{"compound": "ZrFe4P2", "space_group": "P4_2/mnm, no. 136", "method": "DFT-PBEsol", "density of states within about 0.4 eV of the Fermi level [states/eV per atom]": 1.096, "spin polarisation near the Fermi level [%]": -2.89, "largest spin moment on one atom [μB]": 0.286}
{"compound": "InGa3Sb4", "space_group": "Pm, no. 6", "system": "neutral V(Sb) defect (site 2 of 4), 32-atom cell", "method": "DFT-r2SCAN", "theoretical gap between filled and empty levels [eV]": 0.000}
{"compound": "Y2TeSe", "space_group": "P6_3/mmc, no. 194", "system": "neutral Te(Se) defect, 32-atom cell", "method": "DFT-PBEsol", "density of states within about 0.4 eV of the Fermi level [states/eV per atom]": 0.355}
{"compound": "RhAsTe", "space_group": "P2_13, no. 198", "method": "PET-OMAD-S (machine-learned potential)", "bulk modulus [GPa]": 123}
{"compound": "SrPd2GeP", "space_group": "I4mm, no. 107", "system": "Cd(Pd) defect, 1 in 10", "method": "r²SCAN+SOC", "density of states within about 0.4 eV of the Fermi level [states/eV per atom]": 0.394}
{"compound": "Ti2IrSi2", "space_group": "P4/mbm", "system": "Au substituting for Ir, 1 in 8", "method": "DFT-PBEsol", "density of states within about 0.4 eV of the Fermi level [states/eV per atom]": 0.540}
{"compound": "Ti13Mo13Si2C24", "space_group": "R3, no. 146", "system": "close pair", "method": "PET-MAD-S 1.6 (machine-learned potential)", "remark": "doubtful: the cells may differ in a second way, such as a distortion that only some of them made, so their differences needn't come from the stated change", "interaction energy of the pair (negative for attraction) [eV]": -2.966}
{"compound": "TaNb5C3", "space_group": "R3, no. 146", "system": "Ti(Ta) defect, 1 in 4", "method": "vdW-DF2", "substitution energy [eV]": -0.14}
{"compound": "CaGa4O7", "space_group": "C2/c, no. 15", "system": "C(O) defect (site 1 of 4), 1 in 14", "method": "DFT-HSE06", "theoretical widest gap near the Fermi level [eV]": 2.353, "theoretical gap between filled and empty levels [eV]": 2.353, "net spin moment of the cell [μB]": 2, "largest spin moment on one atom [μB]": 1.076}
{"compound": "TiSbSe4", "system": "neutral V(Sb) defect in a sheet, 36-atom cell, from the pure elements", "method": "DFT-PBEsol", "formation energy [eV]": 1.86}
{"compound": "kotulskite (PdTe)", "space_group": "P63/mmc", "method": "HSE12s", "remark": "doubtful", "density of states within about 0.4 eV of the Fermi level [states/eV per atom]": 0.365}
{"compound": "Sr2Ag4Zn3In", "space_group": "P-4m2", "system": "neutral Zn-on-Ag antisite (site 2 of 3), 30-atom cell, from the pure elements", "method": "DFT-PBEsol", "remark": "doubtful: it relaxed to a cell whose proportions differ from the given one's by over 8%", "formation energy [eV]": 0.06}
{"compound": "HfNb3O6", "space_group": "R-3, no. 148", "system": "La(Hf) defect, 1 in 4", "method": "SevenNet-l3i5 (machine-learned potential)", "substitution energy [eV]": 0.82}
{"compound": "BaCrO4 (001)", "space_group": "Cmcm, no. 63", "system": "7.9 Å film", "method": "PET-MAD-S 1.6 (machine-learned potential)", "surface energy [J/m2]": 0.28}
{"compound": "FeCu8", "space_group": "I4/mmm, no. 139", "method": "DFT-r2SCAN", "remark": "not the ground state", "net magnetic moment [μB/atom]": 0.34}
{"compound": "Cs2Pd3S4 (110)", "space_group": "Fmmm, no. 69", "system": "5.4 Å film", "method": "HISS", "electron affinity [eV]": 2.63}
{"compound": "TiW2AgAl5 (010)", "space_group": "Fmm2, no. 42", "system": "6.7 Å film", "method": "r²SCAN+rVV10", "density of states within about 0.2 eV of the Fermi level [states/eV per atom]": 0.787}
{"compound": "SrNiGe2", "space_group": "P2/m, no. 10", "system": "neutral V(Ge) defect (site 3 of 3), 32-atom cell", "method": "DFT-r2SCAN", "density of states within about 0.4 eV of the Fermi level [states/eV per atom]": 0.497}
{"compound": "NiPt", "space_group": "P2/m", "method": "DFT-PBEsol", "lattice constant a [Å]": 6.426, "lattice constant b [Å]": 2.684, "lattice constant c [Å]": 8.967}
{"compound": "NaLiZnSe2", "space_group": "C2/m", "system": "(110) surface, 7.6 Å film", "method": "optB88-vdW", "ionization energy [eV]": 5.45}
{"compound": "Sr2AlBiO6", "space_group": "P21/c", "method": "DD-RSH-CAM", "remark": "doubtful", "theoretical widest gap near the Fermi level [eV]": 3.834}
{"compound": "Pb4SnSe2Te3", "space_group": "C2/m, no. 12", "method": "SevenNet-l3i5 (machine-learned potential)", "bulk modulus [GPa]": 41}
{"compound": "Ti3NbMn4", "space_group": "Pmmm, no. 47", "method": "TM", "remark": "doubtful: the average over energy may be far from the value at the Fermi level itself, and can even change the other way", "density of states within about 0.4 eV of the Fermi level [states/eV per atom]": 1.059}
{"compound": "Sr2Au3Al6 (10-10)", "space_group": "P-62m, no. 189", "system": "13.7 Å film", "method": "DFT-r2SCAN", "surface energy [J/m2]": 1.03}
{"compound": "PbBiPO5", "space_group": "P-1, no. 2", "system": "Ge(P) defect, 1 in 6", "method": "DFT-PBEsol", "net spin moment of the cell [μB]": 1, "largest spin moment on one atom [μB]": 0.170}
{"compound": "RhPdAs (10-10)", "space_group": "P-62m, no. 189", "system": "22.3 Å film", "method": "MACE-MPA-0 (machine-learned potential)", "surface energy [J/m2]": 1.17}
{"compound": "Sn3Si4Ge7", "space_group": "Imm2", "system": "neutral Ge-on-Si antisite (site 1 of 4), 28-atom cell", "method": "DFT-r2SCAN", "mean outward shift of the defect site's first shell of neighbours [Å]": 0.044, "largest shift of a host atom [Å]": 0.045}
{"compound": "AgCd2GaSe4 (100)", "space_group": "I-42m, no. 121", "system": "9.0 Å film", "method": "MACE-MPA-0 (machine-learned potential)", "surface energy [J/m2]": 0.46}
{"compound": "Fe5Pt4Pd (110)", "space_group": "P4/mmm, no. 123", "system": "5.7 Å film", "method": "DFT-HSE06", "remark": "doubtful: it includes the strain energy of another functional's geometry", "surface energy [J/m2]": 1.96}
{"compound": "Sr3Mg3Ga8", "space_group": "C2/m, no. 12", "system": "Sn(Ga) defect (5-fold site), 1 in 16", "method": "SG4", "density of states within about 0.4 eV of the Fermi level [states/eV per atom]": 0.338}
{"compound": "Ba3SiS4O", "space_group": "R3m, no. 160", "method": "DFT-r2SCAN", "formation energy [eV/atom]": -2.18}
{"compound": "Cu3Au-type Ni3In (311)", "system": "4.4 Å film", "method": "DFT-r2SCAN", "remark": "doubtful", "surface energy [J/m2]": 1.62}